Q: What does HSE give for an O vacancy with added H near the interface of amorphous SiO2 on amorphous InGaZnO4 (model 2) (1.2 Å into the amorphous InGaZnO4 from interface 1) (remark: one site in one model; the defect moves or rebonds away from this site; a nearby site is lower; a lower structure may be missing; the passivant doesn't stay bonded at the defect; an unsure charge correction; its depth differs with its charge; not checked against measurements)?
A: The binding energy (positive if bound) relative to interstitial H 5.0 Å into the amorphous InGaZnO4 (Fermi level at the VBM of amorphous InGaZnO4) is 0.88 eV and the binding energy (positive if bound) relative to interstitial H 5.0 Å into the amorphous InGaZnO4 (Fermi level at the CBM of amorphous InGaZnO4) is 0.88 eV.